fluorite-type nickel disilicide, (110) facet, 9.5 Å slab; PBEsol; N(E) within ~0.2 eV of EF: 0.335 states/eV per atom
MnFeB2, (100) film, about 7 Å thick (on the ordered crystal's own axes), with Ru for the outermost Fe; PBEsol; N(E) within ~0.2 eV of EF: 0.467 states/eV per atom; spin polarisation in the vicinity of the Fermi level: -54.53 %; largest atomic spin magnetic moment: 2.519 Bohr magnetons